DFT results

GGA-PBE run on Pd2GeSi(100) surface (Pmn21), 5.2 Å film finished: electronic DOS in a window of about ±0.2 eV centered on the Fermi energy = 0.386 states/eV per atom